DFT results

formula	space group	functional	remark	result	measured
Cr3WN4	P-6m2	r2SCAN	-	largest atomic moment 1.97 μB; magnetisation 0.00 T; size of the spin polarisation at Fermi level 0.00 %; lead of parallel spins over the best other order -111 meV per magnetic atom	-
Co3FeF12	P-1	r²SCAN+U	-	largest atomic moment 4.08 μB; magnetisation 0.02 T; lead of parallel spins over the best other order -112 meV per magnetic atom	-
RuPoBr6	P2/c	r²SCAN+rVV10	the magnetic order is undecided	largest atomic moment 0.44 μB; magnetisation 0.03 T; size of the spin polarisation at Fermi level 67 %; lead of parallel spins over the best other order 0.0 meV per magnetic atom	-
BaMnF4	Cmc2_1	r²SCAN+U	-	largest atomic moment 4.20 μB; magnetisation 0.00 T; lead of parallel spins over the best other order -15 meV per magnetic atom	ordered moment 4.8 μB (for Mn, neutron diffraction)